Calculated properties

Crystal & Symmetry & System & Theory & Remark & Result \\
\hline
fluorine substituting for oxygen in amorphous gallium zinc oxide with Ga:Zn = 5:1 & - & O site originally coordinated by three Ga atoms at 1.79, 1.88 and 1.91 Å & r2SCAN & a learned potential made the glass; not checked against measurements; one site in one model; one of its charges may have a lower form; it settled at another place or with other bonds & (+/−) CTL below the CBM 0.17 eV \\
monolayer SnTe (SnS type) & - & at +2% strain along the armchair axis with the other axis held, in a form that is relaxed from a start with the two planes slid opposite ways, and the metals close together between the chalcogens, on the polar form's lattice & r2SCAN+rVV10 & not checked against measurements & total energy minus that of the polar form 123.68 meV per 4-atom cell \\
thermal ALD of ZrAl3 on Al-terminated D023-ZrAl3(110) from ZrCpCl3, then AlI3, then H2 & - & doses: 10 Pa for 2 s then 100 Pa for 10 s then 100 Pa for 10 s, with 5 s purges & a mean-field microkinetic model on RPBE//rev-vdW-DF2 (worse than guessing on published processes) & this model missed its lab check; the model has no sink for the precursor's carbon, so any that stays limits growth; saturation is unsure, as dense layers rebuild the surface; no growth of ZrAl3; that may be false, as this functional puts deposition too far uphill & net Al growth per cycle at 100 °C -0.0066 atoms/nm²; net Zr growth per cycle at 100 °C 0.00 atoms/nm² \\
amorphous oxide of In and Ga in the atomic ratio 2:1 & - & In atom (bonded to 5 O; 3.55 Å from the defect) at an O vacancy holding one H (charge -1; as H on metal; the missing O was bonded to 2 In and 1 Ga; nearest metals Ga at 1.9 Å, In at 2.2 Å, In at 2.3 Å, In at 3.0 Å and In at 3.6 Å) & r2SCAN & such values missed their lab check, which had only other elements; a learned potential made the glass; it may ionize in a larger cell; metals trap two of the electrons, and in HSE06 such forms are almost never as stable as charge +1; includes a lasting rearrangement of the glass & ¹¹⁵In nuclear quadrupole coupling constant (C_Q) 248 MHz; electric-field-gradient (EFG) asymmetry η 0.45 \\
short-circuited Mo(110)/Pca2_1-Hf$_{0.5}$Zr$_{0.5}$O$_2$(001)/Mo(110) heterostructure & - & thickness 8 cation planes, ordered alloy, bcc Mo electrodes strained onto the film, abrupt single-domain, P with respect to cubic fluorite, polarized bottom→top, an extra O atom sitting between cation planes 2 and 3 counted from the bottom, one per 79 Å², no net cell charge, planes counted from the interface the polarization points away from & r2SCAN+rVV10 & not checked against measurements & DOS at the Fermi level in cation layer 1 0.099 per eV per cation; DOS at the Fermi level in cation layer 2 0.0063 per eV per cation; DOS at the Fermi level in cation layer 3 0.00050 per eV per cation; DOS at the Fermi level in cation layer 4 7.2e-05 per eV per cation; DOS at the Fermi level in cation layer 5 5.8e-05 per eV per cation; DOS at the Fermi level in cation layer 6 0.00071 per eV per cation \\
(0001)-oriented β-Si$_3$N$_4$ with surface concentrations of 6.0 × 10¹⁴ NH$_2$/cm² and 6.0 × 10¹⁴ NH/cm² & - & C atom (in C8H21N3Ta; bonded to 2 H, N and C; one of 2 alike) of the adsorbed product of the step N-Ta(NtBu)(NEt2)2* + NH3 → N-Ta(NtBu)(NH2)(NEt2)* + HNEt2 (earlier: Ta(NtBu)(NEt2)3 binds at N-H and loses NEt2 as HNEt2), adsorbed at an areal density of 0.67/nm² & r2SCAN ΔSCF on r2SCAN+rVV10 geometries & its lab check passed, but had no case like this; the product may have lower forms & BE(C 1s) relative to E$_{vac}$ of the surface prior to adsorption (single-line experimental calibration) 290.10 eV \\
bare (111)-oriented platinum surface & - & ordered monolayer of the thiol C11H25NS (R-SH → RS* + ½ H2, R = 11-aminoundecyl), packing density 3.75 molecules/nm², 1 per supercell & optB88-vdW on rev-vdW-DF2 geometries & not checked against measurements & average reaction energy per adsorbate (uncoated surface and gas as reference, negative = favourable) -2.87 eV \\
F-43m phase of SiGe with Be-for-Si substitution at 6.25% of the Si positions (doping level 1.5×10²¹ cm⁻³) & - & ordered alloy, periodically repeated neutral dopants, lattice constants fixed at the undoped r2SCAN values & r2SCAN & not checked against measurements & average relative change in lattice parameter for an unconstrained cell -0.357 %; fractional lattice constant change divided by dopant number density -2.44 Å³; computed lattice-strain component of ΔE$_g$ upon doping -0.016 eV \\
non-crystalline In–Ga–Zn oxide with [In]:[Ga]:[Zn] = 1:4:1 & - & H atom (neighbours Ga at 1.63 Å (which has 4 O), Zn at 1.80 Å (3 O); nearest O at 2.34 and 2.42 Å) at interstitial H (charge -1; as H on metal; nearest metals Ga at 1.6 Å, Zn at 1.8 Å, Ga at 2.8 Å, Ga at 2.9 Å and Ga at 3.0 Å) & HSE06 on r2SCAN geometries & such values missed their lab check, which had only other elements; a learned potential made the glass; usually not the lowest form at this charge & ²H C_Q 0.073 MHz; electric-field-gradient (EFG) asymmetry η 0.19 \\
O3 W1 & #14 & silver interstitial defect ($\mathrm{Ag_{i}}$) & HSE06 & a lower state may be missing; a charge may not be stable; this method missed its lab check on levels & zero-phonon line (ZPL) for electron capture at q = +2 2.52 eV; reorganization energy for electron capture by the q = +2 defect 1.05 eV; mean phonon energy E$_{ph}$ for capture of an electron by the +2 charge state 57 meV; lower bound on the electron–phonon coupling strength (Huang–Rhys S) for electron capture at defect charge +2 18.3; classical barrier for electron capture by multiphonon emission at a center of charge +2 0.52 eV; free-to-bound emission peak (radiative electron capture, initial q = +2) 1.47 eV \\
Al(CH3)3 adsorbed on Rh(111) precovered with 11.9 Al per nm² & - & 1.01 nm² cell & RPBE//rev-vdW-DF2 & the same calculation in rev-vdW-DF2 missed its lab check on clean surfaces; an adsorbed state may be short-lived; the search may have missed a lower arrangement of the layer; it binds differently on the clean surface & E$_{ads}$ − E$_{ads}$(clean surface), positive if weaker 1.00 eV \\
sapphire (Al$_2$O$_3$) & - & vacancy–zinc complex (VAl–ZnAl), ground-state structure at each charge state q & r2SCAN & the pair may not be bound; the supercell may bias an open shell's anisotropy; not checked against measurements & dΔE_f/dε for (001) in-plane biaxial strain (positive in tension), q = -3, ε$_F$ = 0 at the VBM -437 meV/%; rate of change of the formation energy with uniaxial-stress tensile strain along [100], q = -3, Fermi energy at the valence band edge, lowest value over orientations -173 meV/%; formation energy change per unit tensile strain under [100] uniaxial stress, highest value over orientations, q = -3, E$_F$ at the valence band maximum -142 meV/% \\
zinc blende GaAs & - & vacancy–carbon complex (VAs–CAs), spin state with total moment 1 μB for defect charge +1 and 0 μB for defect charge 0 & HSE06 & one charge is never the lowest (negative U); from an extrapolated curve; such values missed their lab check & structural relaxation energy of the q = +1 state from the atomic positions of the q = 0 state 0.73 eV \\
beta-Ga$_2$O$_3$ & #12 & vacancy–beryllium complex (VO–BeGa), charge 0, spin 1/2, on the Ga site with 4 O at a mean 1.84 Å and the O site with 3 Ga at a mean 1.91 Å, about Cs symmetry, nucleus: Be with 3 O at 1.56 to 1.59 Å, part of the defect, 3.9 Å from the atom with the most spin & r2SCAN on HSE06 geometries & this charge is never the stable one & ⁹Be isotropic hyperfine interaction constant a 0.09 MHz; ⁹Be anisotropic hyperfine parameter b (A∥ = a + 2b) -0.27 MHz; C$_Q$(⁹Be) 2.00 MHz; net unpaired spin inside the atomic Voronoi polyhedron 0.030 electrons \\
amorphous In-Ga-Zn oxide (In:Ga:Zn = 5:1:6) & - & Zn atom (bonded to 3 O and 1 H; to 3 O without the defect; 2.17 Å from the defect) at interstitial H (charge -1; as H on metal; nearest metals Zn at 1.7 Å, In at 1.9 Å, Zn at 2.2 Å, Zn at 3.3 Å and Zn at 3.3 Å) & r2SCAN & not checked against measurements; a learned potential made the glass; usually not the lowest form at this charge; without the cell's charged background, about 0.2 eV higher per unit of positive charge; with the core hole its sign may differ & Zn 1s binding energy shift in the initial-state approximation, relative to the Zn mean in the pristine film 0.34 eV; Zn 1s binding energy shift in the initial-state approximation, relative to the same atom without the defect -0.49 eV \\
non-crystalline In–Ga–Zn oxide with [In]:[Ga]:[Zn] = 1:1:4 & - & O atom (bonded to 1 In and 3 Zn; 3.43 Å from the defect) at an O vacancy holding one H (charge -1; as H on metal; the missing O was bonded to 1 Ga and 2 Zn; nearest metals Ga at 1.6 Å, Zn at 1.7 Å, Zn at 2.3 Å, Zn at 3.1 Å and Zn at 3.2 Å) & HSE06 on r2SCAN geometries & such values missed their lab check; a learned potential made the glass; metals trap two of the electrons, and in HSE06 such forms are almost never as stable as charge +1 & ¹⁷O quadrupole coupling constant (C_Q) 3.95 MHz \\